{"compound": "Mg5TiIr6", "space_group": "Immm", "system": "(001) surface, 13.0 Å film", "method": "r²SCAN+D3(BJ)", "calculated energy band gap [eV]": 0.00}